First-principles data

We ran r²SCAN+rVV10 on wurtzite ZnO with Na on 25% of the cation sites and In on 25% of the cation sites (stress-free, one quasi-random Zn24Na12In12O48 cell) (remark: not checked against measurements) and found that its lattice constant a is 3.460 Å and its unit-cell dimension along the c axis is 5.024 Å. We ran r2SCAN on planar-constrained hexagonal h-GaN with 8.33% of the cations replaced by Mg and 8.33% by Ti (in-plane cell vectors of the wurtzite phase's (0001) plane scaled by -2% biaxial strain, one special quasi-random Ga₄₀Mg₄Ti₄N₄₈ cell) (remark: not checked against measurements) and found that its lattice constant a is 3.146 Å and its unit-cell dimension along the c axis is 5.213 Å.